We ran GFN1-xTB (tight binding) on a neutral missing Ge atom (site 2 of 6) in Ge3Si2C (space group Cm, monoclinic) (simulation box of 36 atoms) and found that its electronic DOS in a window of about ±0.4 eV centered on the Fermi energy is 0.181 states/eV per atom.
When C substituting for N in Zr2N (space group P42/mnm) (1 in 8) is calculated with PBEsol, the electronic DOS in a window of about ±0.4 eV centered on the Fermi energy is 0.528 states/eV per atom.
When ZrTiSe3Te (space group Pm, monoclinic) is calculated with rev-vdW-DF2, the electronic DOS in a window of about ±0.4 eV centered on the Fermi energy is 0.378 states/eV per atom.
We ran PBEsol on V2WC3 (space group P-62c, hexagonal) and found that its electronic DOS in a window of about ±0.4 eV centered on the Fermi energy is 0.761 states/eV per atom.
We ran BLYP on Sn substituting for Al (next to 8 Al, 1 Ti and 3 W) in TiWAl6 (space group C2/m, monoclinic) (sublattice concentration 1/18) and found that its electronic DOS in a window of about ±0.4 eV centered on the Fermi energy is 0.330 states/eV per atom.
We ran LAK on W2MoSi6 (space group C2/m, monoclinic) and found that its electronic DOS in a window of about ±0.4 eV centered on the Fermi energy is 0.089 states/eV per atom.
We ran r2SCAN on Zr substituting for Ti in TiVSi4 (space group C2) (1 in 6) and found that its electronic DOS in a window of about ±0.4 eV centered on the Fermi energy is 0.434 states/eV per atom.
We ran GFN1-xTB (tight binding) on Si4GeC3 (space group P3m1, trigonal) and found that its electronic DOS in a window of about ±0.4 eV centered on the Fermi energy is 0.243 states/eV per atom.
When Ti2HfCN2 (space group Imm2) is calculated with LAK, the electronic DOS in a window of about ±0.4 eV centered on the Fermi energy is 0.338 states/eV per atom.
When VWMo2Si8 (space group I-4m2, tetragonal) is calculated with LDA, the electronic DOS in a window of about ±0.4 eV centered on the Fermi energy is 0.261 states/eV per atom.
We ran rev-vdW-DF2 on V3S4 (space group P63/m, hexagonal) and found that its electronic DOS in a window of about ±0.4 eV centered on the Fermi energy is 0.582 states/eV per atom.
We ran BLYP on P substituting for C (next to 3 Nb and 3 Ta) in TaNbC2 (space group P-6m2) (under +1.5% of biaxial strain in the (0001) plane, 6.25% P) and found that its electronic DOS in a window of about ±0.4 eV centered on the Fermi energy is 0.694 states/eV per atom.
We ran PBE on Hf2NbZr2N5 (space group C2/m, monoclinic) and found that its electronic DOS in a window of about ±0.4 eV centered on the Fermi energy is 0.324 states/eV per atom.
We ran PBEsol on Al3Ir (space group P63/mmc, hexagonal) and found that its electronic DOS in a window of about ±0.4 eV centered on the Fermi energy is 0.290 states/eV per atom.
When a neutral Si-on-C antisite in Ti5Si3C (space group P63/mcm) (36-atom cell) is calculated with PBEsol, the electronic DOS in a window of about ±0.4 eV centered on the Fermi energy is 0.558 states/eV per atom.
When Te substituting for S in lautite (CuAsS) (sublattice concentration 1/8) is calculated with LDA, the electronic DOS in a window of about ±0.4 eV centered on the Fermi energy is 0.123 states/eV per atom.